1. Be2Si2AsP3 (No. 5): G0W0@r2SCAN (with r2SCAN's spin-orbit coupling added) computed least direct gap by G0W0 with spin-orbit coupling 2.02 eV, computed excess of the least direct gap over the band gap by G0W0 with spin-orbit coupling 0.11 eV
2. Cu2CdGeTe4(001) (No. 121): r²SCAN (remark: on (001), next to Cu and Te) barrier to splitting gaseous H2 in r2SCAN 1.789 eV, transition-state energy for splitting H2 in r2SCAN 1.79 eV, energy of H2's fragments side by side in r2SCAN 1.68 eV
3. Bi3Te4 (R-3m), (0001) surface: LDA surface energy 0.18 J/m2
4. orthorhombic perovskite terbium orthoferrite(100): HSE06, as a correction to r2SCAN+U+rVV10 (remark: about 0.7 eV less on a face of like energy; 4f levels left out) ionisation energy by HSE06 6.87 eV, electron affinity by HSE06 at the most stable face 3.23 eV
5. ZnInAsSe (No. 160): r²SCAN energy of formation -0.57 eV/atom
6. Ba2BiTaO6 (R-3), (10-11) surface: r2SCAN+rVV10 surface energy 0.87 J/m2
7. ThNi2Zn3 (P6/mmm): r²SCAN net moment 0.00 μB/atom
8. ZrNb2 (No. 139): r²SCAN energy of formation 0.06 eV/atom
9. BeTe (beryllium telluride) (No. 225): HSE06 energy of formation 0.09 eV/atom
10. monticellite (calcium magnesium orthosilicate) (No. 62), (100)-oriented surface: r²SCAN surface energy 1.17 J/m2
11. Mg2Pd3Au (Cmmm): r2SCAN+rVV10 elongation of the equilibrium shape 1, flatness of the equilibrium shape 1, mean surface energy of the equilibrium shape 1.602 J/m², formation energy of a 5 nm particle -0.394 eV per atom, sphericity of the equilibrium shape 0.94
12. Ag3BiTe4 (C2/m), neutral Ag vacancy, Ag-rich: r2SCAN+rVV10 defect formation energy 0.40 eV
13. MgZnS2 (No. 115): DD-RSH-CAM with spin-orbit coupling computed excess of the least direct gap over the band gap by DD-RSH-CAM 0.00 eV
14. TiOF (titanium(III) oxyfluoride) (No. 14), (100)-oriented surface: r²SCAN work function 3.13 eV
15. PdSbO4 (No. 109): HSE06 computed band gap 0.00 eV
16. Ca4ZrN4 (No. 2), point defect P_{Zr}: a hydrogen-like model (on r2SCAN's band mass) (remark: a hydrogen-like estimate) defect's deepest level by HSE06, from the nearer band edge 0.03 eV, P's donor level below the conduction-band bottom, by HSE06 0.03 eV
17. FeRh6Ga5(100) (No. 65), slab: large: RPBE adsorption energy of H by RPBE -0.39 eV, adsorption energy of S by RPBE -1.43 eV, adsorption energy of H less that of S by RPBE 1.04 eV
18. Li4MnNb2WO12 (No. 1): HSE06 computed band gap 3.35 eV
19. CoNi3Ge4 (No. 6): r²SCAN volume 13.2 Å³/atom
20. VAlB (No. 63): r²SCAN (remark: the magnetic order is undecided) largest atomic moment 0.20 μB, magnetisation 0.09 T, size of the spin polarisation at Fermi level 30 %, lead of parallel spins over the best other order 0.0 meV per magnetic atom
21. LaMnSi2 (No. 63): r²SCAN shear modulus 62 GPa, Young's modulus 150 GPa
22. Ti4NH3(0001) (No. 166): RPBE adsorption energy of N by RPBE -2.93 eV
23. Sn11ReO24 (No. 47): r²SCAN bulk modulus 211 GPa
24. ScMoO4 (No. 60), neutral point defect Va_{Mo}: r²SCAN change of the net moment by a vacancy 6 μB
25. Cu2ZnGeTe4 (I-42m), (111) surface: r2SCAN+rVV10 surface energy 0.55 J/m2
26. SnGe7Te8 (R3m), interstitial C: the study of a defect (r2SCAN+rVV10, against HSE06's band edges) defect's formation energy in mid-gap, under the growth that favours it 2.66 eV, interstitial's formation energy in mid-gap, from its element 2.66 eV
27. cuspidine-type Gd4Ga2O9: r²SCAN lowest optical vibration at Γ 59 cm⁻¹
28. Nd3FeO6 (No. 36): r2SCAN+U volume 15.0 Å³/atom
29. As2O5 (arsenic pentoxide) (No. 92): r²SCAN net moment 0.00 μB/atom
30. ScNb2O6 (P21/c): r²SCAN (remark: the magnetic order is undecided) largest atomic moment 0.22 μB, magnetisation 0.10 T, size of the spin polarisation at Fermi level 68 %, lead of parallel spins over the best other order 3 meV per magnetic atom
31. Li2Ca3Zn2P4 (P-3m1): HSE06 computed band gap 1.54 eV
32. Ag2HgGeSe2S2(230) (No. 31): r²SCAN (remark: perhaps lowered by a distortion) surface energy 0.23 J/m2